N3≡Ga• dangling bond near the Si3N4/Al0.25Ga0.75N polar-face interfaces, 0.6 Å into the Al0.25Ga0.75N from interface 1, the metal face, (0001), of Al0.25Ga0.75N against Si3N4, total charge 0, reaction: Ga-H + HF → Ga-F + H2
functional: DFT-r2SCAN
remark: one path at one site in one model; the bonds that change differ from those named; the start was held apart, and is no minimum; not checked against measurements
energy of the initial state relative to the neutral passivated site alone and HF in the gas: 1.87 eV

near-interface trivalent silicon (two N back bonds, one O back bond), Si4O5N2 on Si(001), 4.1 Å into the amorphous Si4O5N2 from interface 1, total charge 0, reaction: Si-H + HF → Si-F + H2
functional: r2SCAN+rVV10
remark: one path at one site in one model; an end point may not be fully relaxed; not checked against measurements
energy of the initial state relative to the neutral passivated site alone and HF in the gas: -0.54 eV
reaction energy from separated reactants to separated products: -1.36 eV